First-principles data

formula & symmetry & method & remark & heat of formation [eV/atom] & measured \\
\hline
Sn₃CdO₄ & Amm2, No. 38 & r²SCAN & doubtful: it includes the strain energy of another functional's geometry & -1.28 & - \\
rock-salt zirconium(IV) carbide & Fm3̄m, No. 225 & DFT-LDA & doubtful: it includes the strain energy of another functional's geometry & -0.98 & formation enthalpy = -47.7 kcal/mol (298 K) \\
Ti₃Sr₂BaO₉ & P3m1, No. 156 & MACE-MPA-0 (machine-learned potential) & - & -3.27 & - \\
Nb₂CN & R3̄m, No. 166 & PET-OMat-S (machine-learned potential) & - & -0.78 & - \\
Ti3VC2N2 & R3m & PET-OMAD-S (machine-learned potential) & - & -1.33 & - \\
gallium(III) antimonide & Pa3̄, No. 205 & PET-OMat-S (machine-learned potential) & - & -0.05 & GaSb (zincblende, F-43m): formation enthalpy = -44 kJ/mol (298 K) \\
Ga₆PNAs₄ & Cm, No. 8 & GGA-PBE & - & -0.24 & - \\
MgZn3O4 & Pm & r²SCAN & - & -1.98 & - \\